1. amorphous gallium-zinc oxide (5:1 Ga:Zn), O atom (bonded to 2 Ga and 1 Zn; 3.24 Å from the defect) at an O vacancy with one H 2.8 Å away (charge -1; as H on metal; the missing O was bonded to 3 Ga; the metals nearest to the vacant site are Ga at 1.5 Å, Ga at 1.6 Å, Ga at 2.3 Å, Ga at 2.9 Å and Ga at 3.1 Å): DFT-r2SCAN (remark: not checked against measurements; a learned potential made the glass; metals trap two of the electrons; without the cell's charged background, about 0.2 eV higher per unit of positive charge; with the core hole its sign may differ) initial-state O 1s binding-energy shift (relative to its element's mean in the defect-free film) -0.63 eV, initial-state O 1s binding-energy shift (relative to the same atom without the defect) -0.08 eV
2. β-Si₃N₄(0001) with 6.0 NH₂/nm² and 6.0 NH/nm², band of the free N-H stretch of hydrogen-bonded NH2 bonded to Hf and Si (the lower in wavenumber of 2 such; one mode per cell) at the reacting site after the step N-HfCl(NH2)2* + NH3 → N-Hf(NH2)3* + HCl (earlier: HfCl4 binds at N-H and loses Cl as HCl, then NH3 replaces the grafted group's Cl with NH2, releasing HCl (twice)), 1.5 nm² cell: rev-vdW-DF2 (remark: the product may have lower forms) mean length of the stretching bonds 1.028 Å
3. β-ZrF₄(100) surface, reaction Zr(OiPr)4* → Zr vacancy + Zr(OiPr)4(g) at a top Zr atom (originally bonded to 6 F), 1.54 nm² cell: rev-vdW-DF2//r2SCAN+rVV10 (remark: not checked against measurements; a state may be metastable) desorption energy of the etch product 3.49 eV
4. amorphous Ga2O3, reaction Ga-O + NH3 → Ga-NH2 + H-O of one molecule with one Ga-O bond, at one 2.01 Å bond picked as typical, with the attacked Ga bonded to 6 O, and the leaving O to 3 Ga at angles of 112° and 136° to the bond, in the product: r2SCAN+rVV10 (remark: a learned potential made the glass; other bonds change too) distance from the attacked Ga to the leaving O 2.57 Å, distance from the attacked Ga to the molecule's N 1.94 Å, distance from the molecule's N to the transferred H 3.25 Å, distance from the leaving O to the transferred H 1.01 Å
5. amorphous gallium-zinc oxide (1:1 Ga:Zn), Ga atom (bonded to 4 O at 1.80 to 1.89 Å), defect-free, quenched sample 6: r2SCAN with semicore states (remark: such values missed their lab check; a learned potential made the glass) quadrupole coupling C_Q of ⁷¹Ga 9.3 MHz
6. α-quartz SiO₂ (P3₂21), Mg_Si–Naᵢ, charge 0, spin 1/2, about C1 symmetry, nucleus: Si with 4 O at 1.60 to 1.62 Å, 3.47 Å from the atom with the most spin: DFT-HSE06 (remark: the isotropic part lacks core polarization) principal ²⁹Si hyperfine value (smallest in size) 14.2 MHz, principal ²⁹Si hyperfine value (middle in size) 16.7 MHz, principal ²⁹Si hyperfine value (largest in size) 17.8 MHz
7. Si₂H₆* → 2 SiH₃* on I-precovered, Si-terminated Mo₃Si(110) (5.9 I nm⁻²), 1.35 nm² cell: harmonic transition-state theory on rev-vdW-DF2 (remark: this method missed its lab check on clean surfaces' barriers; it may split as it lands; the layer rearranges into a higher form than its reference, and a lower one may exist) log10 of the forward rate constant in s⁻¹ (200 °C) -7.4, log10 of the forward rate constant in s⁻¹ (300 °C) -4.3, log10 of the forward rate constant in s⁻¹ (400 °C) -2.1
8. Si–Ge bond-breaking reaction in the etching of SiGe by aqueous OH⁻ with N(CH₃)₄⁺, modeled by the SiH₃-GeH₃ cluster, 3 further explicit waters, etchant at 1 mol/L, its parts already together, associative path: r2SCAN-D4/SMD//B3LYP-D4 (remark: this method missed its lab check; ωB97M-V's barriers for Ge and SiGe are far above those from measured etch rates) Gibbs energy barrier at 25 °C (largest rise from the reactants or any minimum reached first) 47.4 kJ/mol, log10 of the Eyring rate per bond in s⁻¹ (25 °C, 1 mol/L of preassociated etchant) 4.5
9. an extra Ta atom in fluorosilicate glass (SiOF) with 7% F, charge +1, mean over cells: PBEsol on r2SCAN geometries (remark: not checked against measurements; the glass is a bond-switching model; a saddle is unconfirmed; a lower path may be missing) barrier to migrate 10 Å from its lowest site 3.41 eV
10. amorphous gallium-zinc oxide (1:2 Ga:Zn), O atom (bonded to 1 Ga and 3 Zn; to 1 Ga and 2 Zn without the defect; 3.41 Å from the defect) at interstitial H (charge -1; as H on metal; nearest metals Zn at 1.6 Å, Zn at 1.6 Å, Ga at 3.0 Å, Zn at 3.5 Å and Zn at 3.6 Å): DFT-r2SCAN (remark: not checked against measurements; a learned potential made the glass; usually not the lowest form at this charge; includes a lasting rearrangement of the glass; without the cell's charged background, about 0.2 eV higher per unit of positive charge; with the core hole its sign may differ) initial-state O 1s binding-energy shift (relative to its element's mean in the defect-free film) 0.34 eV, initial-state O 1s binding-energy shift (relative to the same atom without the defect) 0.18 eV
11. a free-standing (101) film of 6 cation layers cut from tetragonal (P42/nmc) ZrO2, indexed on a 3.6 × 3.6 × 5.2 Å cell, bare, doped with 1 Ba for Zr and 1 O vacancy per 45 Å² cell, dopants in the outermost cation layer: one-shot HSE06 on r2SCAN+rVV10 orbitals and geometries (remark: not checked against measurements) solution energy (taking up rock-salt BaO and giving off monoclinic ZrO2) -1.942 eV per Ba
12. Al(CH₂CHCH₂)(N(CH₃)₂) adsorbed on Al-terminated Ni₂Al₃(101̄1): rev-vdW-DF2 C-N bond length within the adsorbate 1.48 Å
13. wurtzite GaN, O_N–v_N, charge +1, spin 1/2, about Cs symmetry, nucleus: N with 4 Ga at 1.94 to 1.97 Å, 1.96 Å from the atom with the most spin, mean of 2 alike: r2SCAN on HSE06 geometries quadrupole coupling eQVzz/h of ¹⁴N 0.70 MHz, net spin on the atom (in its Voronoi cell) 0.023 electrons
14. a single Mg adatom on bare CoSi2(111), ending in a Si-Co-Si trilayer: RPBE (remark: the same calculation in r2SCAN+rVV10 missed its lab check on metal adatoms) adsorption energy from the free atom (negative if bound) -2.324 eV
15. AuAl₂ (Fm3̄m), Ta_Al: optB86b-vdW on r2SCAN geometries (remark: not checked against measurements) solution energy (against bulk Ta and bulk Al) 2.03 eV
16. VC (Fm3̄m), boron trapped by the carbon vacancy, B next to 6 V, including the vacancy's formation, B taken from α-rhombohedral B, removed C referred to the pure element: DFT-r2SCAN (remark: not checked against measurements; run without spin, though r2SCAN would give the crystal moments) solution energy (without zero-point energy) 0.23 eV
17. a-InGaZnO (In:Ga:Zn = 3:2:1), O atom (neighbours Ga at 1.81 Å (which has 4 O), Ga at 1.88 Å (5 O), In at 2.10 Å (6 O); 3.44 Å from the defect) at an O vacancy (charge 0; the missing O was bonded to 3 In and 1 Ga; nearest metals In at 1.9 Å, In at 2.1 Å, In at 2.4 Å, Ga at 2.4 Å and Ga at 3.7 Å): LAK on r2SCAN geometries (remark: such values missed their lab check; a learned potential made the glass; it may ionize in a larger cell; the sign means little, as η is near 1) quadrupole coupling C_Q of ¹⁷O 3.56 MHz, field-gradient asymmetry η 0.94
18. SiC (P6₃mc), wurtzite structure, in tension along [2-1-10], other stresses relaxed: DFT-r2SCAN distance between the Si-C neighbours that the load stretches most (at 27.5% tensile strain) 2.175 Å, distance between the Si-C neighbours that the load stretches most (at 30% tensile strain) 2.202 Å, distance between the Si-C neighbours that the load stretches most (at 32.5% tensile strain) 2.228 Å, distance between the Si-C neighbours that the load stretches most (at 35% tensile strain) 2.253 Å
19. splitting of chemisorbed SiCl₂I into adsorbed SiClI and a chlorine adatom on Si-terminated Mo₅Si₃(110): rev-vdW-DF2 (remark: further bonds break past the saddle) Cl-Si distance in the transition state (breaking bond) 3.05 Å, magnitude of the transition state's imaginary frequency (rigid slab) 55 cm-1, net Bader charge on the adsorbate in the transition state -0.76 e, zero-point correction to the forward barrier -0.01 eV
20. a-InGaZnO (In:Ga:Zn = 5:1:3), O atom (bonded to 1 In and 3 Zn; 3.92 Å from the defect) at interstitial H (charge -1; as a hydroxyl; nearest metals Zn at 2.6 Å, In at 2.6 Å, Ga at 2.6 Å, Zn at 2.6 Å and Ga at 2.7 Å): DFT-r2SCAN (remark: such values missed their lab check; a learned potential made the glass; it may ionize in a larger cell; metals trap two of the electrons, and in HSE06 such forms are almost never as stable as charge +1; includes a lasting rearrangement of the glass) quadrupole coupling C_Q of ¹⁷O 3.10 MHz, field-gradient asymmetry η 0.34
21. monoclinic ZrO₂ (P2₁/c), F_O–Ge_Zr, in its lowest form at each charge: DFT-r2SCAN (remark: not checked against measurements) relaxation volume (charge +1, Fermi level at the valence band top) -1.0 Å³, relaxation volume (charge +1, Fermi level at the conduction band bottom) -0.9 Å³, slope of the formation energy with tensile biaxial strain in the (001) plane (charge +1, Fermi level at the valence band top) 146 meV/%, slope of the formation energy with tensile strain under uniaxial stress along [100] (charge +1, Fermi level at the valence band top) 43 meV/%
22. MgAl₂O₄ spinel, Arᵢ: r2SCAN with HSE06 band edges (remark: not converged with the cell's size; a lower state may be missing; the carriers may be the host's own; the host's gap may be too narrow; the carriers probably lie mostly on the host's atoms) transition level above valence band (+1/0) 2.98 eV, transition level below conduction band (+1/0) 4.20 eV
23. gaseous Fe(CO)3(PF3), name: tricarbonyl(trifluorophosphine)iron: ωB97M-V//ωB97X-D3(BJ) (remark: a ground state's spin is unsure) root-mean-square radius of the orbital emptied by vertical ionization 1.5 Å
24. Zr diffusion along the Σ11 (113)[11̄0] symmetric tilt grain boundary in fcc Rh: DFT-r2SCAN (remark: this method missed its lab check) energy of the substitutional Zr above the most stable state of Zr there 0.00 eV, energy of the pair of substitutional Zr and a vacancy on Rh sites above the most stable state of Zr there 0.78 eV
25. HO₂⁻-mediated cleavage of the Si-N bond of the silicon nitride cluster model Si(NHSiH₃)₂(OH)-NHSiH₃ in water, the O-O bond of HO₂⁻ staying intact, 3 further explicit waters, etchant at 1 mol/L, associative path: ωB97M-V/C-PCM//B3LYP-D4 (remark: this method missed its lab check) Gibbs energy of the product complex relative to the separated reactants (25 °C) -15.7 kJ/mol
26. a regular Sn-Al bond with added F near the interface of amorphous Al2O3 on SnO(001), 0.7 Å into the SnO from interface 1: r2SCAN+rVV10 (remark: one site in one model; the passivant doesn't stay bonded at the defect; not checked against measurements) passivation reaction energy (negative if exothermic) exchanging atoms with F2 molecules (Fermi level at mid-gap of SnO) -3.82 eV, passivation reaction energy (negative if exothermic) from HF, releasing 1/2 H2 (Fermi level at mid-gap of SnO) -1.01 eV
27. the aqueous cleavage of the Ge-O bond of Ge(OH)3-OSiH3 (a cluster model of SiGe's oxide) by acid hydrolysis with H3O⁺, no further explicit waters, etchant at 1 mol/L, associative path: PBE0-D3(BJ)/SMD//B3LYP-D4 (remark: this method missed its lab check; with so few waters the barrier may be far off) Gibbs energy barrier at 25 °C (largest rise from the reactants or any minimum reached first) 62.7 kJ/mol, log10 of the Eyring rate per bond in s⁻¹ (25 °C, 1 mol/L of etchant) 1.8
28. simulation model 2 of a non-crystalline SiO₂ layer over non-crystalline InGaZnO₄, O atom (bonded to 1 Si at 1.61 Å, 1 Zn at 1.97 Å and 1 In at 2.37 Å; 5.7 Å from the defect's centre; 0.1 Å into the amorphous SiO2 from the interface) at an O vacancy with added H (charge +1; 1.0 Å into the amorphous InGaZnO4 from the interface) in a stack: r2SCAN ΔSCF on HSE06 geometries (remark: atoms' shifts narrowly missed their lab check; one small model of the interface; includes a wider rearrangement of the stack; includes this model's interface dipole) core-level O 1s binding-energy shift (relative to the mean line inside the amorphous InGaZnO4 without the defect) 0.50 eV
29. clean Al(111) surface, C atom (in C2H6Al; bonded to 3 H and Al; one of 2 alike) of the adsorbed product of the step AlHMe2 → AlMe2* + H*, coverage 0.91 per nm²: r2SCAN+rVV10 (remark: the product may have lower forms) shortest bond length C-H 1.09 Å, longest bond length C-H 1.10 Å, bond length C-Al 1.97 Å, height above the adsorbate-free surface's top heavy atom 3.5 Å
30. reaction MoBr₄* + SiI₃* → MoBr₃* + SiBrI₃* on Si-terminated hexagonal MoSi₂(101̄1): r2SCAN+rVV10//rev-vdW-DF2 (remark: the same calculation in rev-vdW-DF2 missed its lab check; the surface itself rearranges; an adsorbate has partly split; close to its periodic image, so may depend on the cell's size; the path's real top is probably higher; only an estimate, as no saddle converged; further bonds break past the saddle) activation barrier from the separately adsorbed reactants 1.13 eV
31. additional C atom in a-Ti₄₂C₁₇N₄₁, in one cell, at the highest saddle of the easiest endless path, with nearby atoms N 1.37, Ti 2.12, Ti 2.16, Ti 2.68 Å away: DFT-r2SCAN (remark: a learned potential made the glass) imaginary vibrational frequency of C in the fixed host (lowest of three modes) 35 cm⁻¹, vibrational frequency of C in the fixed host (middle of three modes) 594 cm⁻¹, vibrational frequency of C in the fixed host (highest of three modes) 762 cm⁻¹
32. hydroxylated bixbyite In₂O₃(111) (3.4 bridging OH nm⁻²), reaction O-H* + GaCl3 → O-GaCl2* + HCl (first ligand exchange), 1.78 nm² cell: HSE06-D3(BJ)//r2SCAN+rVV10 (remark: r2SCAN+rVV10 missed its lab check on barriers; other bonds change too; the saddle covers only part of the step) activation barrier (from the adsorbed state) 1.46 eV, transition-state energy (relative to the separated reactants) -1.36 eV, reverse barrier (from an intermediate) 1.55 eV, overall barrier (largest rise from any state to a later one, desorption included) 1.64 eV